With PET-OMat-S (machine-learned potential), we obtain for CsPt$_2$Se$_3$ (space group R$\bar{3}$m, No. 166) an energy of formation of -0.68 eV/atom.
Calculations on Ti$_2$Si$_3$ (space group Fdd2, No. 43) with GGA-PBEsol yield an energy of formation of -0.61 eV/atom.
With SCAN+rVV10, we obtain for HfTaF$_6$ (space group Fm$\bar{3}$m, No. 225) (remark: doubtful: a missing or small moment may come from starting with too little spin, or none) an energy of formation of -3.00 eV/atom.
With DFT-LDA, we obtain for Ni3Sn-type Sc$_3$In (remark: doubtful: it includes the strain energy of another functional's geometry) an energy of formation of -0.32 eV/atom.
Calculations on AgAlGeS4 (space group I-4) with DFT-LDA yield an energy of formation of -0.66 eV/atom.
With optB88-vdW, we obtain for Co$_2$Ni$_4$In$_2$BC (space group I4/mmm, No. 139) (remark: doubtful: it includes the strain energy of another functional's geometry) an energy of formation of -0.07 eV/atom.
Calculations on Li$_2$ZrSe$_3$ (space group C2/m, No. 12) with LAK (remark: doubtful: it includes the strain energy of another functional's geometry) yield an energy of formation of -1.46 eV/atom.
Calculations on BaBi$_2$O$_6$ (space group P$\bar{3}$1m, No. 162) with PBEsol+D3(BJ) yield an energy of formation of -1.40 eV/atom.
With HSE, we obtain for BaAl2AgSi (space group I4mm) an energy of formation of -0.32 eV/atom.
Calculations on Ag$_2$SnSSe$_2$ (space group Cmc2$_1$, No. 36) with r2SCAN+D3(BJ)-ATM (remark: doubtful: it includes the strain energy of another functional's geometry) yield an energy of formation of -0.30 eV/atom.
Calculations on VReS3Te (space group P3m1) with rVV10 yield an energy of formation of -0.52 eV/atom.
With DFT-LDA, we obtain for MgBeHg2S4 (space group I-42m) an energy of formation of -0.77 eV/atom.
With MS-B86bl, we obtain for Li$_3$AuSe$_2$ (space group R$\bar{3}$c, No. 167) an energy of formation of -0.95 eV/atom.
Calculations on MgIn$_2$SnN$_4$ (space group I$\bar{4}$2m, No. 121) with GGA-PBEsol yield an energy of formation of -0.20 eV/atom.
Calculations on In$_3$AsSb$_2$ (space group Imm2, No. 44) with PET-MAD-S 1.6 (machine-learned potential) yield an energy of formation of -0.27 eV/atom.
With r²SCAN, we obtain for Sc4NO3 (space group Pm-3m) an energy of formation of -2.96 eV/atom.
With BLYP, we obtain for CsCl-type VRu an energy of formation of -0.22 eV/atom.
With DFT-LDA, we obtain for Ag$_2$ZnCl$_4$ (space group I$\bar{4}$2m, No. 121) (remark: doubtful: it relaxed to a cell whose proportions differ from the given one's by over 8%) an energy of formation of -0.83 eV/atom.
Calculations on Mg2BeHgZn2Te6 (space group C2) with PET-OMAD-S (machine-learned potential) yield an energy of formation of -0.47 eV/atom.
Calculations on AgGaP$_2$Se$_4$S$_2$ (space group C2, No. 5) with PET-OMat-S+D3(BJ) (machine-learned potential) yield an energy of formation of -0.27 eV/atom.
Calculations on L12 TaRh$_3$ with GGA-PBEsol yield an energy of formation of -0.61 eV/atom.
Calculations on AgAuCdSiS$_4$ (space group I$\bar{4}$, No. 82) with DFT-LDA (remark: doubtful: it includes the strain energy of another functional's geometry) yield an energy of formation of -0.42 eV/atom.
Calculations on La$_2$Cu$_4$Zn$_2$GaSn (space group C222, No. 21) with PET-MAD-S 1.6 (machine-learned potential) yield an energy of formation of -0.37 eV/atom.
Calculations on KCl$_2$F (space group P4/mmm, No. 123) with PET-MAD-S 1.6+D3(BJ) (machine-learned potential) yield an energy of formation of -1.61 eV/atom.